Computed values

With r²SCAN, we obtain for Sc17Ti18N36 (scandium titanium nitride) [C2/m, #12] a mean absorption of a small sphere in water from 400 to 700 nm of 13.2 μm² per μm³.
With PBEsol, we obtain for Ni2Ir2Pt intermetallic [I4/mmm, #139] (wavelength: 633, thickness: 10) a mean absorption of a small sphere in water from 400 to 700 nm of 9.6 μm² per μm³, a mean absorption of a small sphere in water from 700 to 1350 nm of 1.8 μm² per μm³ and a mean ε2 of the transitions between bands from 800 to 2500 nm of 100.9.
Calculations on Sr3Ca2ZrIr intermetallic [P4/nmm, #129] (wavelength: 633, thickness: 10) with r²SCAN yield a mean absorption of a small sphere in water from 400 to 700 nm of 43.5 μm² per μm³, a mean absorption of a small sphere in water from 700 to 1350 nm of 9.4 μm² per μm³ and a mean ε2 of the transitions between bands from 800 to 2500 nm of 25.8.
Calculations on Ti2NbRe intermetallic [Fm-3m, #225] with r²SCAN yield a mean absorption of a small sphere in water from 400 to 700 nm of 12.9 μm² per μm³.
With PBEsol, we obtain for Nb2Be17 intermetallic [R-3m, #166] (wavelength: 633, thickness: 10) a mean absorption of a small sphere in water from 400 to 700 nm of 14.6 μm² per μm³, a mean absorption of a small sphere in water from 700 to 1350 nm of 5.8 μm² per μm³ and a mean ε2 of the transitions between bands from 800 to 2500 nm of 34.8.
Calculations on LaCu3O4 [Pm-3n] with r²SCAN yield a mean absorption of a small sphere in water from 400 to 700 nm of 9.0 μm² per μm³.
With r²SCAN, we obtain for Sc4Si3 (scandium silicide) [I-43d, #220] a mean absorption of a small sphere in water from 400 to 700 nm of 15.7 μm² per μm³.
Calculations on La3ZnN2 (lanthanum zinc nitride) [P63/mmc, #194] (wavelength: 633, thickness: 10) with r²SCAN yield a mean absorption of a small sphere in water from 400 to 700 nm of 17.0 μm² per μm³, a mean absorption of a small sphere in water from 700 to 1350 nm of 11.9 μm² per μm³ and a mean ε2 of the transitions between bands from 800 to 2500 nm of 17.4.
With r²SCAN, we obtain for CaCu6O8 (calcium copper oxide) [Fm-3m, #225] a mean absorption of a small sphere in water from 400 to 700 nm of 19.4 μm² per μm³.
With r²SCAN, we obtain for B20 CoSi [P213, #198] a mean absorption of a small sphere in water from 400 to 700 nm of 11.0 μm² per μm³.
With r²SCAN, we obtain for MnHg2In4Sn2 [P2/m] (wavelength: 633, thickness: 10) a mean absorption of a small sphere in water from 400 to 700 nm of 11.5 μm² per μm³, a mean absorption of a small sphere in water from 700 to 1350 nm of 2.6 μm² per μm³ and a mean ε2 of the transitions between bands from 800 to 2500 nm of 72.8.
Calculations on Pr2RuCd4 [P4/nmm] with r²SCAN yield a mean absorption of a small sphere in water from 400 to 700 nm of 12.4 μm² per μm³.
Calculations on Ca4RuSi (calcium ruthenium silicide) [P4/nmm, #129] (wavelength: 633, thickness: 10) with PBEsol yield a mean absorption of a small sphere in water from 400 to 700 nm of 43.6 μm² per μm³, a mean absorption of a small sphere in water from 700 to 1350 nm of 10.9 μm² per μm³ and a mean ε2 of the transitions between bands from 800 to 2500 nm of 22.3.
With r²SCAN, we obtain for LiTiO2 (lithium titanium oxide) [Pmc21, #26] a mean absorption of a small sphere in water from 400 to 700 nm of 18.4 μm² per μm³.
Calculations on Ag3In8Ga [P422] (wavelength: 633, thickness: 10) with PBEsol yield a mean absorption of a small sphere in water from 400 to 700 nm of 6.1 μm² per μm³, a mean absorption of a small sphere in water from 700 to 1350 nm of 1.3 μm² per μm³ and a mean ε2 of the transitions between bands from 800 to 2500 nm of 81.2.
Calculations on GeMo2O6 [P42/mnm] with r²SCAN+rVV10 yield a mean absorption of a small sphere in water from 400 to 700 nm of 5.0 μm² per μm³.